Simulation summary

Formula; Symmetry; Case; Theory; Remark; Result
T-phase (P42/nmc) Hf0.5Zr0.5O2 (100) film with 8 layers of metal ions and vacuum on both sides; -; indexed on a 3.6 × 3.6 × 5.2 Å cell, Hf and Zr in alternate planes, with 1 × (O replaced by NH) on each face per 37 Å² cell; r2SCAN+rVV10; "not checked against measurements; the film left that phase as it relaxed, and what it became depends on the search; sensitive to the arrangement of H; the k-mesh can miss a band edge"; "E_vac − E_VBM averaged over both surfaces 5.28 eV; EA (average of both surfaces) 1.56 eV; calculated bandgap energy (counting any surface states) 3.72 eV"
H interstitial in an amorphous In-Zn mixed oxide (In:Zn = 1:2 by moles of metal); -; charge +1, as a hydroxyl whose O is bonded to In at 2.10 Å, Zn at 2.11 Å, Zn at 2.43 Å, with the next O 2.46 Å from H; DFT-r2SCAN; "a learned potential made the glass; this method's wavenumbers just missed their lab check"; "harmonic vibrational frequency of the O-H stretch 3716 cm⁻¹; r(O–H) 0.968 Å; QTAIM charge of H 0.57 e"
amorphous Al2O3 with 7.2 OH per nm²; -; Si atom (bonded to 2 N and 2 C) of intact adsorbed SiMe2(NMe2)2, coverage 0.90 per nm²; r2SCAN ΔSCF on r2SCAN+rVV10 geometries; "its lab check passed, but had no case like this; one small patch, and a learned potential made the glass; the surface is metastable, as it has a lower form"; BE(Si 2p3/2) relative to E_vac of the surface prior to adsorption (single-line experimental calibration) 106.93 eV
CHCHCCHCH adsorbed on the Mo (110) facet; -; -; rev-vdW-DF2; -; "net QTAIM charge on the adsorbate -1.92 e; ΔΦ_ads at an area of 1.12 nm² per adsorbate -0.31 eV; ω_max of the adsorbate (harmonic) 2973 cm⁻¹"
beta-Si3N4; P63/m; Al on Si's site, net spin 1 μB at charge 0 and 0 μB at charge -1; DFT-r2SCAN; "from an extrapolated curve; such barriers missed their lab check, and real ones can be far lower"; "ΔEb for hole capture, q = -1 (classical, from potential energy curves along the configuration coordinate) 0.02 eV; hole capture barrier from Marcus theory (initial charge state -1) 0.03 eV"
aqueous Si(OH)F2-OSiH3 + HF2⁻ reaction (Si–O cleavage, SiO2 cluster model); -; 6 further explicit waters, etchant at 1 mol/L, associative path; PBE0-D3(BJ)/SMD//B3LYP-D4; "this method missed its lab check; the change with temperature is unreliable"; log10(k_Eyring/s⁻¹) per bond at 80 °C with 1 mol/L etchant 5.8
substitutional Si on the Ni site 4.4 Å below the Ni-terminated δ-Ni2Si(100) surface; -; axes b < a < c; RPBE on rescaled rev-vdW-DF2 geometries; "the same calculation in rev-vdW-DF2 missed its lab check on pure metals; the clean slab may be magnetic"; substitution energy of Si for Ni relative to solid Si and ferromagnetic bulk Ni 1.43 eV
polar orthorhombic (Pca21) ZrO2 with N on 1.56% of the anion sites and F on 1.56% of the anion sites; -; stress-free, Zr32O62NF cell; DFT-HSE06; not checked against measurements; calculated bandgap energy (counting any defect levels) 5.25 eV
(2×1)-reconstructed Si0.5Ge0.5(100) surface with one H bonded to each dimer atom and 1.6 HCl per nm² added afterward; -; recoil ejection of SiH2 from the surface, kick along the outward normal to the group SiH2 as a whole, which has 1 Si-Si and 1 Si-Ge bonds to the surface and whose Si lies 1.87 Å below the highest atom, 1.22 nm² cell at 0 K; r2SCAN molecular dynamics; not checked against measurements; "estimated outward translational kinetic energy of emitted SiH2 far from the surface, given a recoil of 5.673 eV 0.09 eV; estimated outward translational kinetic energy of emitted SiH2 far from the surface, given a recoil of 7.178 eV 1.87 eV"
bulk Co; P63/mmc; etch reaction Co(s) + 3 CO(g) → Co(CO)3(g); r2SCAN+rVV10; -; total reaction energy per atom removed -0.56 eV
clean, flat fcc Ir(221) surface; -; primitive surface cell; PBEsol + Boltzmann transport; the same calculation in r2SCAN missed its lab check; "1 − p, with p the Fuchs specularity parameter (0 for specular reflection) 0.729; (ρ_film − ρ0)·t/2 for a thick film with two identical surfaces, averaged over current directions 4.68 μΩ cm nm; surface-scattering contribution to the resistivity–thickness product per surface, thick-film limit, current along [1-10] 3.54 μΩ cm nm; surface-scattering contribution to the resistivity–thickness product per surface, thick-film limit, current along [11-4] 5.81 μΩ cm nm; non-specularity 1 − p of electron scattering, unrelaxed geometry (0 if specular) 0.707; (ρ_film − ρ0)·t/2 for a thick film with two identical, totally diffuse surfaces 6.41 μΩ cm nm"
CCCHO* dissociation to CHCC* + O* at the (111) surface of copper; -; -; r2SCAN+rVV10//rev-vdW-DF2; the same calculation in rev-vdW-DF2 missed its lab check; ETS − EIS, with the adsorbed reactant as initial state 1.43 eV
low-cristobalite SiO2(101) surface with 4.9 F per 100 Å²; -; etch step (*O)3SiF + CH3F(g) → (*O)2SiF2 + *OCH3 (CH3F breaking the Si-O back bond), 1.63 nm² cell; transition-state theory on HSE06-D3(BJ)//r2SCAN+rVV10; r2SCAN+rVV10 missed its lab check on barriers; "log10(r/s⁻¹) for barrier crossing per vacant site from the gas at 1 Torr and 25 °C -43.1; log10(r/s⁻¹) for barrier crossing per vacant site from the gas at 1 Torr and 250 °C -23.4; log10(r/s⁻¹) for barrier crossing per vacant site from the gas at 1 Torr and 600 °C -12.7; base-10 logarithm of the first-order rate constant in s⁻¹ for reaction of the adsorbed reactant at 25 °C -36.7; base-10 logarithm of the first-order rate constant in s⁻¹ for reaction of the adsorbed reactant at 250 °C -15.9"
rhodium thermal ALD on the Rh(111) surface by alternating Rh(CH2CHCH2)(CO)2 and CH3CH2OH pulses; -; doses: 10 Pa for 2 s then 100 Pa for 10 s, with 5 s purges; a mean-field microkinetic model on RPBE//rev-vdW-DF2 (worse than guessing on published processes); "this model missed its lab check; the model has no sink for the precursor's carbon, so any that stays limits growth; unlimited, CVD-like growth from an endless supply of gas, with solid C favoured"; "net Rh gain per ALD cycle at a substrate temperature of 200 °C 0.59 atoms/nm²; net Rh gain per ALD cycle at a substrate temperature of 300 °C 64 atoms/nm²; net Rh gain per ALD cycle at a substrate temperature of 400 °C 360 atoms/nm²"
adsorbate-free monoclinic HfO2(-111); -; "band of the rock of CH3 bonded to N (mixed with the antisymmetric N-C stretch of CH3 bonded to N; skeletal bend at Hf bonded to N and six O; the 3rd highest in wavenumber of 3 such; one mode per cell) at the reacting site after the step SiMe3(NMe2) → SiMe3* + NMe2*, 1.3 nm² cell"; r2SCAN+rVV10; "not checked against measurements; the product may have lower forms"; IR intensity per cell from the dynamic dipole normal to the surface 1.4 km/mol
gas-phase dissociative electron attachment e⁻ + PH2(NEt2) → PH(NEt2) + H⁻; -; -; r2SCAN-D4//ωB97X-D3(BJ); not checked against measurements; thermodynamic threshold energy at 0 K 2.27 eV
tetragonal (P42/nmc) Hf0.5Zr0.5O2 doped with 6.25 at.% Ge (cation basis); -; clamped to the polar phase's (001) plane at +2% biaxial strain, in its own lowest orientation, one quasi-random Hf15Zr15Ge2O64 cell; DFT (LDA); "not checked against measurements; the tetragonal cell is distorted, and is tetragonal only on average"; ε∞ (mean) 5.15
Si(100)-(2×1), with one H on each dimer atom; -; band of the Si-H stretch of SiH bonded to three Si (3 modes per cell) at the reacting site before the step Si-H* + Si(nPr)Cl3 → Si-Si(nPr)Cl2* + HCl, 1.2 nm² cell; DFT-PBEsol; not checked against measurements; IR intensity per cell from the dynamic dipole normal to the surface 40 km/mol
N dangling bond (back-bonded to two Si atoms) with added H near the Si3N4/Si(001) interface; -; 4.1 Å into the amorphous Si3N4 from interface 2; HISS; "one site in one model; a lower structure may be missing; not checked against measurements"; passivation energy relative to H2 molecules (negative if exothermic) with the Fermi level at Si midgap -1.64 eV
a-InGaZnO (In:Ga:Zn = 1:1:4); -; "Zn atom (bonded to 4 O; 3.55 Å from the defect) at interstitial H (charge -1; as a hydroxyl; nearest metals In at 2.4 Å, Zn at 2.5 Å, In at 2.6 Å, Zn at 2.6 Å and Ga at 3.5 Å)"; DFT-r2SCAN; "not checked against measurements; a learned potential made the glass; it may ionize in a larger cell; metals trap two of the electrons, and in HSE06 such forms are almost never as stable as charge +1; without the cell's charged background, about 0.2 eV higher per unit of positive charge; with the core hole its sign may differ"; "initial-state Zn 1s core-level binding energy shift relative to the Zn average in the defect-free film -0.52 eV; initial-state Zn 1s core-level binding energy shift relative to the same atom in the defect-free structure -0.05 eV"
hexagonal lanthanum oxide; -; complex of a vacancy on the lanthanum sublattice and a vacancy on the oxygen sublattice, in its lowest form at each charge; DFT-HSE06; "the pair may not be bound; its two charges lie on unlike sites or axes; not checked against measurements"; "transition level ε(2-/3-) measured from the VBM 4.99 eV; pressure coefficient of the (-2/-3) transition level relative to the valence band maximum 57 meV/GPa; d(EC − ET)/dp, -2/-3 level -52 meV/GPa"
reaction CoCp2(g) + 2 Al(CH3)2Cl(g) + 6 H2(g) → CoAl(s) + Al(CH3)Cl2(g) + 2 CH3CHCH2(g) + 2 C2H4(g) + CH3(g) + 2 CH4(g); -; -; RPBE//rev-vdW-DF2; this method missed its lab check, putting depositions too far uphill; "electronic energy change of the reaction, ΔE -3.32 eV; ΔG at 200 °C with each gas at 1 bar -2.21 eV; ΔG at 300 °C with each gas at 1 bar -2.16 eV; ΔG at 400 °C with each gas at 1 bar -2.09 eV"
Si3Ge (P-4m2) with As on 2.08% of the Ge sites (2.5×10²⁰ cm⁻³); -; ordered alloy, periodic array of neutral dopants, at the undoped r2SCAN lattice; DFT-r2SCAN; not checked against measurements; spin-orbit-induced change in the band-filling energy EF − Ec of the undoped host at equivalent rigid-band electron doping 0.000 eV
O on N's site in a stack of monoclinic HfO2(010) between TiN(001) electrodes with 3.7 more O per nm²; -; in the electrode's outer plane at interface 1, at a site bonded to 5 Ti, 9.4×10¹³ per cm²; LAK; one site in one model; Bader charge of the O atom -1.40 e